First-principles data

At the r²SCAN ΔSCF on r²SCAN+rVV10 geometries level, a surface Hf atom (bonded to 3 O and 3 F, and to O of the adsorbate; 2.7 Å below the adsorbate-free surface's top heavy atom) beside intact adsorbed CO2 on amorphous HfO2 with 6.7 F per nm² (coverage 0.84 per nm²) (remark: its lab check passed, but had no case like this; one small patch, and a learned potential made the glass; the surface is metastable, as it has a lower form; a bond of the surface opens; less sure for a transition metal in a compound) shows a ΔBE(Hf 4f7/2) vs. the substrate peak of 0.86 eV, a Hf 4f7/2 core-level shift excluding final-state screening, relative to the same line of the substrate of 0.64 eV and a final-state contribution to the Hf 4f7/2 core-level shift relative to the substrate peak of 0.22 eV.

At the PBEsol ΔSCF on r²SCAN+rVV10 geometries level, a Hf atom (in Cl3Hf; bonded to 3 Cl, and to 3 O of the surface) of reacted HfCl4 (split into Cl3Hf (on O and Y) and Cl (on Y)) on (111)-oriented bixbyite Y2O3 with a bare surface (at a coverage of 0.52/nm²) (remark: not checked against measurements; other products may be lower; less sure for a transition metal in a compound) shows a ΔEB(Hf 4f7/2) relative to Hf bound to 4 Cl in HfCl4(g) of -3.32 eV.

According to r²SCAN ΔSCF on r²SCAN+rVV10 geometries, a Hf atom (in C6H17HfN2O; bonded to 2 N and O, and to 3 O of the surface) of the adsorbed product of the step O-Hf(NEtMe)3* + H2O → O-Hf(NEtMe)2(OH)* + HNEtMe (earlier: Hf(NEtMe)4 binds at O-H and loses NEtMe as HNEtMe) on ZrO2(001) (monoclinic, hydroxylated, bridging OH at 7.5 nm⁻²) (at a coverage of 0.93/nm²) (remark: not checked against measurements; the product may have lower forms; less sure for a transition metal in a compound) has a Hf 4f7/2 core-level shift (CLS) referenced to Hf coordinated by 4 N in the free Hf(NEtMe)4 molecule of 0.55 eV, an initial-state Hf 4f7/2 CLS referenced to Hf bonded to 4 N in Hf(NEtMe)4 vapor of 1.31 eV and a screening contribution to the Hf 4f7/2 binding-energy shift relative to gas-phase tetrakis(ethylmethylamido)hafnium (Hf bonded to 4 N) of -0.76 eV.

According to PBEsol ΔSCF on r²SCAN+rVV10 geometries, a Hf atom (in C12H27HfO3; bonded to 3 O, and to 2 O of the surface) of reacted Hf(OtBu)4 (split into C12H27HfO3 (on O) and C4H9O (on Mo)) on p(2×1)-O/Mo(110) (0.5 ML, threefold hollow) (at a coverage of 0.55/nm²) (remark: not checked against measurements; other products may be lower; less sure for a transition metal in a compound) has a core-level Hf 4f7/2 binding-energy shift (relative to Hf bonded to 4 O in gaseous Hf(OtBu)4, after adding the adsorbate-free surface's work function) of 0.00 eV.

According to PBEsol ΔSCF on r²SCAN+rVV10 geometries, a Hf atom (bonded to 4 I, and to 3 Si and 4 Ni of the surface) of intact adsorbed HfI4 on bare NiSi(010), in the setting Pnma, whose b is the shortest axis (coverage 0.89 per nm²) (remark: not checked against measurements; the thin slab distorts; the surface is metastable, as it has a lower form; partly dissociated, with a bond stretched by over 18%; at best metastable, as a reacted form is lower; less sure for a transition metal in a compound) has a Hf 4f7/2 BE shift from Hf with 4 bonded I neighbors in HfI4 vapor (WF of the adsorbate-free surface added) of -2.95 eV.

According to HSE06 ΔSCF on r²SCAN+rVV10 geometries, a Hf atom (bonded to 3 N and 5 C) of intact adsorbed HfCp(NMe2)3 on pristine InP(110) (at a coverage of 0.68/nm²) (remark: not checked against measurements; less sure for a transition metal in a compound) has a Hf 4f7/2 core-level shift relative to Hf bonded to 3 N and 5 C in gas-phase HfCp(NMe2)3 of 0.64 eV.

According to r²SCAN ΔSCF on r²SCAN+rVV10 geometries, a Hf atom (bonded to 4 O, and to O of the surface) of intact adsorbed Hf(OtBu)4 on (0001) face of ruthenium with 25% of its hcp hollows filled by oxygen in a 2×2 superstructure (at a coverage of 0.57/nm²) (remark: not checked against measurements; a bond of the surface opens; less sure for a transition metal in a compound) has a core-level Hf 4f7/2 binding-energy shift (relative to Hf bonded to 4 O in gaseous Hf(OtBu)4, after adding the adsorbate-free surface's work function) of -0.08 eV, an initial-state part of the Hf 4f7/2 shift (relative to Hf bonded to 4 O in gaseous Hf(OtBu)4, after adding the adsorbate-free surface's work function) of 2.00 eV and a final-state (screening) part of the Hf 4f7/2 shift (relative to Hf bonded to 4 O in gaseous Hf(OtBu)4, after adding the adsorbate-free surface's work function) of -2.08 eV.

According to r²SCAN ΔSCF on r²SCAN+rVV10 geometries, a Hf atom (in Cl3Hf; bonded to 3 Cl, and to 3 O of the surface) of reacted HfCl4 (split into Cl3Hf (on In and O) and Cl (on In)) on bixbyite (Ia-3) In2O3 with a hydroxylated (111) face carrying bridging OH at an areal density of 3.4 nm⁻² (at a coverage of 0.56/nm²) (remark: not checked against measurements; other products may be lower; less sure for a transition metal in a compound) has a ΔEB(Hf 4f7/2) relative to Hf bound to 4 Cl in HfCl4(g) of -3.16 eV, an initial-state component of the Hf 4f7/2 binding energy shift with respect to Hf coordinated by 4 Cl atoms in gaseous HfCl4 of -1.89 eV and a final-state term of ΔBE(Hf 4f7/2) vs. gas-phase HfCl4 (reference Hf bonded to 4 Cl) of -1.27 eV.

At the r²SCAN ΔSCF on r²SCAN+rVV10 geometries level, a Hf atom (bonded to 4 I, and to 2 O of the surface) of intact adsorbed HfI4 on hydroxylated anatase TiO2(001) at a terminal OH coverage of 4.7 nm⁻² (at a coverage of 0.78/nm²) (remark: not checked against measurements; the real surface's full reconstruction is left out; less sure for a transition metal in a compound) shows a ΔEB(Hf 4f7/2) relative to Hf bound to 4 I in HfI4(g) of -0.92 eV, an initial-state component of the Hf 4f7/2 binding energy shift with respect to Hf coordinated by 4 I atoms in gaseous HfI4 of 0.04 eV and a final-state term of ΔBE(Hf 4f7/2) vs. gas-phase HfI4 (reference Hf bonded to 4 I) of -0.96 eV.

According to HSE06 ΔSCF on r²SCAN+rVV10 geometries, a Hf atom (in C6H18HfN3; bonded to 2 N and 2 H, and to 2 Ge of the surface) of the adsorbed product of the step Hf(NMe2)3* → Hf(NMe2)2* + NMe2* (earlier: Hf(NMe2)4 dissociates at its bond to NMe2) on bare (100)-oriented germanium surface with asymmetric dimers in a primitive (2×2) pattern (at a coverage of 0.78/nm²) (remark: not checked against measurements; the product may have lower forms; less sure, as electrons probably drifted into a level that the hole pulls down; less sure for a transition metal in a compound) has a Hf 4f7/2 core-level shift referenced to Hf bound to 4 N in gaseous TDMAH of 0.66 eV.